Calculated properties

crystal, symmetry, system, theory, remark, maximum zone-center phonon frequency (no LO-TO splitting) [cm-1]
TiMoGe2Si2, "Amm2, orthorhombic", -, DFT (r2SCAN), without LO-TO splitting, 338
LaLuV2O8, "I-4m2, tetragonal", "biaxially strained by +1% in the (001) plane, cell otherwise fixed", DFT-PBEsol, without LO-TO splitting, 884
RuNi2Al3, "P4/mmm, tetragonal", -, hybrid DFT (HSE06), without LO-TO splitting, 403
Co2Al2SnSi, "Imma, orthorhombic", -, DFT (r2SCAN), without LO-TO splitting, 405
half-Heusler TiNiGe, F-43m, -, PET-OMAD-S (machine-learned potential), without LO-TO splitting, 286
FeIn3, "P4_2/mnm, tetragonal", -, DFT (r2SCAN), "doubtful: a missing or small moment may come from starting with too little spin, or none; without LO-TO splitting", 263
chalcopyrite ZnGeSb2, -, -, DFT-PBEsol, without LO-TO splitting, 222
In3PTe2, "I4/mmm, tetragonal", -, DFT-PBEsol, without LO-TO splitting, 280